DFT-PBEsol predicts that Ag2GeS3 (Cc) ((010)-plane biaxial strain: +0.5%) has a frequency of the lowest Γ-point optical mode (negative values denote imaginary frequencies) of 24.87 1/cm.